Calculated properties

PdPtSn2 [Pmn2_1, No. 31]
functional: revTPSS
remark: doubtful: it includes the strain energy of another functional's geometry
formation energy referenced to the Pnma phases of PdSn and PtSn: -10.51 meV atom⁻¹

Pd3PtSn4 [Pm, No. 6]
functional: DFT (LDA)
remark: doubtful: it includes the strain energy of another functional's geometry
formation energy referenced to the Pnma phases of PdSn and PtSn: -7.023 meV atom⁻¹

PdPt3Sn4 [Pm, No. 6]
functional: DFT (LDA)
remark: doubtful: it includes the strain energy of another functional's geometry
formation energy referenced to the Pnma phases of PdSn and PtSn: -7.387 meV atom⁻¹